At the r²SCAN level, TaPdZn2 in P4/mmm, #123 shows a number of electrons in occupied 5d states per Ta atom of 4.5, an occupied Ta 5d band center relative to the Fermi level of -2.06 eV, a number of electrons in occupied 4d states per Pd atom of 9.5, an occupied Pd 4d band center relative to the Fermi level of -3.15 eV, a number of electrons in occupied 3d states per Zn atom of 9.9 and an occupied Zn 3d band center relative to the Fermi level of -7.31 eV. According to r²SCAN, LaRh3SnB in Cmcm, #63 has a number of electrons in occupied 5d states per La atom of 1.9, an occupied La 5d band center relative to the Fermi level of -2.43 eV, a number of electrons in occupied 4f states per La atom of 0.2, an occupied La 4f band center relative to the Fermi level of -1.56 eV, a number of electrons in occupied 4d states per Rh atom of 8.3 and an occupied Rh 4d band center relative to the Fermi level of -2.61 eV. At the r²SCAN level, Tl3Cd2SbO6 in C2/m, #12 shows a number of electrons in occupied 6s states per Tl atom of 1.6, a band center ε_6s − E_VBM of occupied Tl states of -3.90 eV, a number of electrons in occupied 6p states per Tl atom of 0.8, a band center ε_6p − E_VBM of occupied Tl states of -3.86 eV, a number of electrons in occupied 4d states per Cd atom of 9.9 and a band center ε_4d − E_VBM of occupied Cd states of -6.99 eV. At the r²SCAN level, Y2Zn2Ga in Cmmm, #65 shows a number of electrons in occupied 4d states per Y atom of 2.4, an occupied Y 4d band center relative to the Fermi level of -1.90 eV, a number of electrons in occupied 3d states per Zn atom of 9.9, an occupied Zn 3d band center relative to the Fermi level of -7.40 eV, a number of electrons in occupied 4s states per Ga atom of 1.3 and an occupied Ga 4s band center relative to the Fermi level of -6.21 eV.